At the HSE06 level, a zinc–platinum defect pair (Zn_Si–Pt_Si) in elemental silicon-I (charge -1, spin 1/2, about Cs symmetry, nucleus: Si with 4 Si at 2.35 to 2.36 Å, 5.9 Å from the atom with the most spin, mean of 2 alike) (remark: sensitive to the k-mesh) shows a net spin on the atom (in its Voronoi cell) of 0.027 electrons, a net s spin on the atom (in its PAW sphere) of 0.003 electrons, a net p spin on the atom (in its PAW sphere) of 0.010 electrons and a net d spin on the atom (in its PAW sphere) of 0.001 electrons. According to HSE06, an yttrium–silicon defect pair (Y_Hf–Si_Hf) in m-hafnium(IV) oxide (charge 0, spin 1/2, about C1 symmetry, nucleus: Y with 7 O at 2.14 to 2.77 Å, part of the defect, 4.58 Å from the atom with the most spin) (remark: a lower, rearranged state exists) has a net spin on the atom (in its Voronoi cell) of 0.003 electrons and a net p spin on the atom (in its PAW sphere) of 0.003 electrons. According to HSE06, a pair made of vanadium incorporated on the silicon sublattice and aluminum incorporated on the silicon sublattice in 4H-carborundum (4H polytype, charge -1, spin 1/2, on the hexagonal site of Si and the quasi-cubic site of Si, about Cs symmetry, nucleus: V with 4 C at 1.92 to 1.98 Å, part of the defect and with the most spin) has a net spin on the atom (in its Voronoi cell) of 1.019 electrons, a net s spin on the atom (in its PAW sphere) of 0.009 electrons, a net p spin on the atom (in its PAW sphere) of 0.001 electrons and a net d spin on the atom (in its PAW sphere) of 0.994 electrons. At the r²SCAN on HSE06 geometries level, an yttrium–tantalum defect pair (Y_Zr–Ta_Zr) in monoclinic zirconium(IV) oxide (space group P2₁/c) (charge -1, spin 1/2, about C1 symmetry, nucleus: Zr with 7 O at 2.05 to 2.28 Å, 3.43 Å from the atom with the most spin) shows a net spin on the atom (in its Voronoi cell) of 0.017 electrons. According to PBEsol on HSE06 geometries, selenium incorporated on the silicon sublattice (Se_Si) in zinc blende SiGe (an ordered alloy, charge +1, spin 1/2, about Td symmetry, nucleus: Ge with 4 Si at 2.40 Å, 3.78 Å from the atom with the most spin, mean of 12 alike) has a net spin on the atom (in its Voronoi cell) of 0.009 electrons. At the DD-PBE0 on HSE06 geometries level, a titanium–nitrogen defect pair (Ti_In–N_O) in bixbyite diindium trioxide (charge +1, spin 1/2, on the In site with 6 O at a mean 2.19 Å, about C1 symmetry, nucleus: Ti with 5 O at 1.90 to 2.19 Å and 1 N at 2.02 Å, part of the defect, 2.02 Å from the atom with the most spin) (remark: this charge is never the stable one) shows a net spin on the atom (in its Voronoi cell) of -0.028 electrons. At the DD-PBE0 on HSE06 geometries level, a vacancy–lanthanum defect pair (V_O–La_Zr) in hafnium zirconate (HfZrO₄) (space group Pc) (polar orthorhombic phase, Hf and Zr in alternate (001) planes, charge 0, spin 1/2, on the O site with 1 Hf and 2 Zr at a mean 2.11 Å, about C1 symmetry, nucleus: La with 7 O at 2.30 to 2.81 Å, part of the defect, 3.71 Å from the atom with the most spin) shows a net spin on the atom (in its Voronoi cell) of 0.199 electrons. According to DD-PBE0 on HSE06 geometries, Hg on Al's site in wurtzite AlN (space group P63mc) (charge +1, spin 1, about Cs symmetry, nucleus: Al with 4 N at 1.87 to 1.89 Å, 1.89 Å from the atom with the most spin, mean of 2 alike) has a net spin on the atom (in its Voronoi cell) of -0.001 electrons. At the PBEsol on HSE06 geometries level, silver incorporated on the aluminum sublattice (Ag_Al) in sapphire (aluminum(III) oxide) (charge 0, spin 1, about C3 symmetry, nucleus: Ag with 6 O at 2.04 to 2.13 Å, part of the defect and with the most spin) shows a net spin on the atom (in its Voronoi cell) of 0.771 electrons. According to r²SCAN on HSE06 geometries, a fluorine–manganese defect pair (Fᵢ–Mn_Ga) in wurtzite gallium mononitride (charge +2, spin 1/2, about Cs symmetry, nucleus: Ga with 4 N at 1.93 to 1.99 Å, 3.19 Å from the atom with the most spin, mean of 2 alike) (remark: may be spin-contaminated) has a net spin on the atom (in its Voronoi cell) of 0.009 electrons. At the DD-PBE0 on HSE06 geometries level, a zinc–niobium defect pair (Zn_Sn–Nb_Sn) in rutile tin(IV) oxide (space group P4₂/mnm) (charge 0, spin 1/2, about Cs symmetry, nucleus: Sn with 6 O at 2.00 to 2.17 Å, 2.17 Å from the atom with the most spin) shows a net spin on the atom (in its Voronoi cell) of -0.006 electrons. At the PBEsol on HSE06 geometries level, Si on La's site next to interstitial H in hexagonal La2O3 (space group P-3m1) (charge +1, spin 1/2, about C1 symmetry, nucleus: La with 7 O at 2.34 to 2.75 Å, 6.74 Å from the atom with the most spin) (remark: this charge is never the stable one; probably depends on the cell's size) shows a net spin on the atom (in its Voronoi cell) of 0.008 electrons. At the PBEsol on HSE06 geometries level, cadmium incorporated on the silicon sublattice (Cd_Si) in beta-trisilicon tetranitride (charge 0, spin 1, about Cs symmetry, nucleus: Si with 4 N at 1.72 to 1.73 Å, 1.73 Å from the atom with the most spin) shows a net spin on the atom (in its Voronoi cell) of 0.002 electrons. According to r²SCAN on HSE06 geometries, a gallium–magnesium defect pair (Gaᵢ–Mg_Ga) in β-gallium sesquioxide (space group C2/m) (charge +1, spin 1/2, on the Ga site with 6 O at a mean 2.00 Å, about C1 symmetry, nucleus: Mg with 6 O at 2.01 to 2.17 Å, part of the defect, 3.22 Å from the atom with the most spin) (remark: this charge is never the stable one) has a net spin on the atom (in its Voronoi cell) of 0.000 electrons. According to HSE06, Os on Ga's site in zinc-blende GaP (space group F-43m) (charge 0, spin 1/2, about C3v symmetry, nucleus: Ga with 4 P at 2.36 to 2.37 Å, 3.93 Å from the atom with the most spin, mean of 3 alike) has a net spin on the atom (in its Voronoi cell) of 0.036 electrons, a net s spin on the atom (in its PAW sphere) of 0.013 electrons, a net p spin on the atom (in its PAW sphere) of 0.020 electrons and a net d spin on the atom (in its PAW sphere) of 0.004 electrons. At the HSE06 level, P on In's site in zinc-blende InP (space group F-43m) (charge +1, spin 1/2, about C3v symmetry, nucleus: In with 4 P at 2.54 to 2.65 Å, 4.8 Å from the atom with the most spin, mean of 6 alike) (remark: its structure isn't quite that of the measured centre) shows a net spin on the atom (in its Voronoi cell) of 0.001 electrons, a net s spin on the atom (in its PAW sphere) of -0.001 electrons, a net p spin on the atom (in its PAW sphere) of -0.002 electrons and a net d spin on the atom (in its PAW sphere) of 0.001 electrons. At the r²SCAN on HSE06 geometries level, a phosphorus–fluorine defect pair (P_Si–F_O) in hafnon (hafnium(IV) silicate) (charge -1, spin 1/2, about C1 symmetry, nucleus: Hf with 8 O at 2.04 to 2.29 Å, 3.46 Å from the atom with the most spin) (remark: this charge is never the stable one) shows a net spin on the atom (in its Voronoi cell) of 0.005 electrons. According to r²SCAN on HSE06 geometries, a substitutional lithium impurity (Li_C) in diamond (carbon) (charge +1, spin 1, about C3v symmetry, nucleus: C with 3 C at 1.51 Å and 1 Li at 2.24 Å, 2.78 Å from the atom with the most spin) (remark: may be spin-contaminated) has a net spin on the atom (in its Voronoi cell) of -0.287 electrons. According to PBEsol on HSE06 geometries, Pt on Ti's site in tetragonal SrTiO3 (space group I4/mcm) (charge +1, spin 1/2, about C1 symmetry, nucleus: Pt with 6 O at 1.93 to 1.99 Å, part of the defect and with the most spin) (remark: some of the distortion may be the host's own) has a net spin on the atom (in its Voronoi cell) of 0.358 electrons. According to PBEsol on HSE06 geometries, interstitial hydrogen (Hᵢ) in alpha-germanium (at the measured lattice, charge 0, spin 1/2, about D3d symmetry, nucleus: Ge with 4 Ge at 2.45 Å, 9.24 Å from the atom with the most spin, mean of 6 alike) (remark: this charge is never the stable one; probably depends on the cell's size) has a net spin on the atom (in its Voronoi cell) of 0.004 electrons.